Computed values

When the reaction [C4H9S]* + MoCl5 → Cl* + [C4H9S]MoCl4* at a full inhibitor layer of butanethiol (bound by BuSH → C4H9S* + ½ H2; 5.3 per nm²), less one molecule per cell, on W(110), with half a layer of O in threefold hollows (2×1) (1.70 nm² cell) is calculated with optB88-vdW//r2SCAN+rVV10 (remark: not checked against measurements; the reference layer relaxed to a lower form), the reaction energy from the separated reactants to the adsorbed products is -1.31 eV and the overall energy change of reaction from isolated reactants to isolated products is 0.45 eV.
When the reaction hexyne → C6H9* + H* (by C-H scission, on the surface's metal atoms; hexyne = 3-hexyne) on distorted bare cubic TaN(100) surface (1.54 nm² surface unit cell) is calculated with optB88-vdW//r2SCAN+rVV10 (remark: not checked against measurements; a structure isn't fully relaxed; its electronic state is in doubt; the ideal slab's distortion is peculiar to this cell), the reaction energy from the separated reactants to the adsorbed products is -2.68 eV.
When the reaction O-H* + CCTBA → O-Co2(CO)6(C6H10·H)* (CCTBA = dicobalt hexacarbonyl tert-butylacetylene) at a full inhibitor layer of (dimethylamino)trimethylsilane (bound by SiMe3(NMe2) + H* → SiC3H9* + C2H7N; 2.8 per nm²), less one molecule per cell, on amorphous SiO₂ surface bearing 4.1 OH groups per nm² (1.45 nm² surface unit cell) is calculated with ωB97M-V//r2SCAN+rVV10 (remark: not checked against measurements; its electronic state is in doubt; one patch of a glass that a learned potential made; the slab has a lower form), the reaction energy from the separated reactants to the adsorbed products is 0.74 eV.
When the reaction Ru(EtCp)2 → C14H17Ru* + H* (by C-H scission; Ru(EtCp)2 = bis(ethylcyclopentadienyl)ruthenium) on bare Ru(101̄0) surface (0.92 nm² surface unit cell) is calculated with rev-vdW-DF2//r2SCAN+rVV10 (remark: not checked against measurements; its electronic state is in doubt; r2SCAN+rVV10's magnetism here may be an artefact), the reaction energy from the separated reactants to the adsorbed products is -3.90 eV.
We ran HSE06-D3(BJ)//r2SCAN+rVV10 on the reaction [C4H9S]* + HfCl4 → Cl* + [C4H9S]HfCl3 at a full inhibitor layer of butanethiol (bound by BuSH + OH* → C4H9S* + H2O; 3.8 per nm²), less one molecule per cell, on hydroxylated monoclinic HfO2(-111), with 2.3 terminal OH and 2.3 bridging OH per nm² (1.31 nm² cell) (remark: not checked against measurements) and found that its overall energy change of reaction from isolated reactants to isolated products is 0.68 eV.
When the reaction C8H17S* + H2 → OctSH + H* at a full inhibitor layer of 1-octanethiol (bound by OctSH → C8H17S* + ½ H2; 6.1 per nm²) on bare Cu(111) (1.48 nm² cell) is calculated with r2SCAN+rVV10 (remark: this method missed its lab check on layers' densities and losses), the reaction energy from the separated reactants to the adsorbed products is 0.74 eV, the overall energy change of reaction from isolated reactants to isolated products is 2.40 eV, the E(separated products) − E(separated reactants), with the surface annealed is 2.12 eV and the product desorption energy is 1.66 eV.
When the reaction [CH3S]* + Mo(CO)6 → [CH3S]Mo(CO)5* + CO at a full inhibitor layer of methanethiol (bound by MeSH → CH3S* + ½ H2; 6.2 per nm²) on clean TiN(100) surface (1.78 nm² surface unit cell) is calculated with r2SCAN+rVV10 (remark: not checked against measurements), the reaction energy from the separated reactants to the adsorbed products is 0.49 eV and the overall energy change of reaction from isolated reactants to isolated products is 0.50 eV.
We ran rev-vdW-DF2//r2SCAN+rVV10 on the reaction O-H* + MoO2Cl2 → O-MoO2Cl* + HCl at a full inhibitor layer of 3-hexyne (bound by hexyne + H* → C6H11*; 2.7 per nm²) on amorphous WO3 with 4.1 OH per nm² (a model of tungsten's native oxide) (1.46 nm² cell) (remark: not checked against measurements; one patch of a glass that a learned potential made) and found that its reaction energy from the separated reactants to the adsorbed products is 0.75 eV and its overall energy change of reaction from isolated reactants to isolated products is 1.03 eV.
We ran rev-vdW-DF2//r2SCAN+rVV10 on the reaction Ge-H* + Ru(tmm)(CO)3 → Ge-Ru(CO)3(tmm·H)* (Ru(tmm)(CO)3 = tricarbonyl(trimethylenemethane)ruthenium) at a full inhibitor layer of (dimethylamino)trimethylsilane (bound by SiMe3(NMe2) + H* → SiC3H9* + C2H7N; 3.3 per nm²), less one molecule per cell, on Si₀.₅Ge₀.₅(100) surface with each dimer's Si bearing OH and its Ge bearing H, on alternate sides of the dimer row (1.22 nm² surface unit cell) (remark: not checked against measurements; one random arrangement of the alloy) and found that its reaction energy from the separated reactants to the adsorbed products is 0.96 eV.
We ran r2SCAN+rVV10 on the reaction C4H9S* + H2 → BuSH + H* at a full inhibitor layer of butanethiol (bound by BuSH → C4H9S* + ½ H2; 5.9 per nm²) on bare Mo(110) surface (1.54 nm² surface unit cell) (remark: this method missed its lab check on layers' densities and losses) and found that its overall energy change of reaction from isolated reactants to isolated products is 1.88 eV.
We ran HSE06-D3(BJ)//r2SCAN+rVV10 on the reaction C4H10O3P* + H2 → BuPO3H2 + H* at a full inhibitor layer of butylphosphonic acid (bound by BuPO3H2 + OH* → PC4H10O3* + H2O; 3.4 per nm²) on a-MoO₃ with 4.1 OH/nm² (Mo native oxide model) (1.46 nm² surface unit cell) (remark: r2SCAN+rVV10 missed its lab check on layers' densities and losses; one patch of a glass that a learned potential made; the reference surface relaxed to a lower form) and found that its overall energy change of reaction from isolated reactants to isolated products is 1.79 eV.
We ran ωB97M-V//r2SCAN+rVV10 on the reaction Si-H* + HfCl4 → Si-HfCl3* + HCl on Si(100)(2×1) saturated with one NH₂/H pair per dimer (all NH₂ on one side of the row) (1.18 nm² surface unit cell) (remark: not checked against measurements) and found that its reaction energy from the separated reactants to the adsorbed products is 0.34 eV, its overall energy change of reaction from isolated reactants to isolated products is 0.65 eV, its E(separated products) − E(separated reactants), with the surface annealed is 0.57 eV and its product desorption energy is 0.31 eV.